Calculated properties

Hg2ZnS2Se (P3m1), -2% uniaxial strain along [1-100]
functional: Stillinger-Weber (force field)
lowest optical phonon frequency at Γ (imaginary shown as negative): 45.11 cm⁻¹

WMoN2 (P-6m2), +2.4% biaxial strain in the (0001) plane
functional: GGA-PBEsol
unit cell dimension a: 2.900 Å
c: 22.43 Å
calculated density: 12.52 g cm⁻³
mean nearest-neighbor separation: 2.174 Å
minimum first-shell distance around N: 2.165 Å
first-shell N bond distance (max.): 2.202 Å